Formula & Symmetry & System & Theory & Remark & Result & expt. \\
\hline
TiTaC2 & No. 123 & substitutional Hf on the Ti site, 1 in 8 & r2SCAN meta-GGA & - & lattice parameter along the a axis 3.134 Å; cell length c 4.408 Å; ⟨d_NN⟩ (dopant site, 6-fold coordination) 2.252 Å; volume change per atom 1.205 % & - \\
Fe3Co3O8 & No. 166 & - & DFT (PBEsol) & - & lattice parameter along the a axis 5.679 Å; cell length c 13.96 Å & - \\
GeSi2C2Sn & P3m1 & Al substituting for Ge, 1 in 4 & DFT (PBE) & - & lattice parameter along the a axis 3.489 Å; cell length c 8.962 Å; ⟨d_NN⟩ (dopant site, 3-fold coordination) 2.346 Å; volume change per atom -0.314 % & - \\
ordered Ga0.5AlIn0.5O3 & No. 146 & - & r2SCAN meta-GGA & - & lattice parameter along the a axis 5.026 Å; cell length c 13.41 Å & - \\
Cu2MnSn & No. 40 & - & DFT (PBEsol) & not the ground state & lattice parameter along the a axis 4.264 Å; unit-cell parameter b 9.453 Å; cell length c 5.538 Å; mass density 8.948 g cm⁻³; ⟨d_NN⟩ 2.595 Å; minimum interatomic distance 2.554 Å & - \\
Ga3Al2Sb5 & Cm & - & r2SCAN meta-GGA & - & lattice parameter along the a axis 14.43 Å; unit-cell parameter b 4.357 Å; cell length c 10.66 Å; β (conventional cell) 119.6 ° & - \\
ZrSiO4 & - & (001) slab, about 13 Å thick & DFT (PBEsol) & - & lattice parameter along the a axis 4.734 Å; ⟨d_NN⟩ 1.735 Å; separation of the outermost nuclei along the surface normal 12.16 Å & - \\
B1 LiH & - & - & DFT (PBEsol) & doubtful & lattice parameter along the a axis 3.981 Å & a = 4.08 Å (NaCl type, 298 K) \\